Calculated properties

CRe2SiTb in Cmcm, no. 63 by r2SCAN meta-GGA => electrons per atom (filled shells, Tb 5d) 2.1, electrons per atom (filled shells, Re 5d) 5.9, band centre from the Fermi level (filled shells, Re 5d) -3.54 eV, electrons per atom (filled shells, Si 3p) 2.9, band centre from the Fermi level (filled shells, Si 3p) -4.41 eV, electrons per atom (filled shells, C 2p) 3.2